First-principles data

r2SCAN gives YAlN2 (space group Pmc2_1, No. 26) a mass density of 4.32 g/cc, an E_compound − E_competing phases of 234 meV/atom and an energy of cohesion of 5.88 eV/atom.
r2SCAN gives HfNb2C3 (space group P-3m1, No. 164) a mass density of 9.52 g/cc, an E_compound − E_competing phases of -3 meV/atom, an energy of cohesion of 7.81 eV/atom and an electronic DOS g(EF) of 0.26 per eV per atom.
r2SCAN+rVV10 gives AuIrTe4 (space group P2/m, No. 10) a mass density of 9.37 g/cc, an E_compound − E_competing phases of -23 meV/atom, an energy of cohesion of 3.77 eV/atom and an electronic DOS g(EF) of 0.15 per eV per atom.
r2SCAN predicts that Fe3Pt (space group Fm-3m, No. 225) has a mass density of 11.59 g/cc, an E_compound − E_competing phases of 26 meV/atom, an energy of cohesion of 5.10 eV/atom and an electronic DOS g(EF) of 0.58 per eV per atom.